Simulation summary

HfCo2RuB in P4/mmm by DFT (r2SCAN) => boron electric field gradient (Vzz) 0.02 ×10²¹ V/m²
La7Pt2In2 in Imm2 by DFT (r2SCAN) => plasma frequency ωp 1.87 eV, r.m.s. Fermi speed 2.03 ×10⁵ m/s, ρ0 × λ 31.3 ×10⁻¹⁶ Ω m², ħω_p,min 1.25 eV, largest principal value of ωp 2.59 eV, ρ0λ along the best axis 18.1 ×10⁻¹⁶ Ω m²
Ca4Hg3Cd in R-3m by DFT (r2SCAN) => hyperbolic window width 0.00 eV, absorptive part ε2 of the interband dielectric function averaged from 800 to 2500 nm 11
LaPdF6 in Fm-3m by DFT (r2SCAN) => electron effective mass for density of states calculations 1.3 m_e, NC (300 K) 3.7e+19 per cm³, splitting between the lowest CB and the next like-spin CB 0.50 eV, effective mass of a hole (m*h) 1.4 m_e, valence-band density-of-states effective mass 4.3 m_e, effective density of states in the valence band at 300 K 2.2e+20 per cm³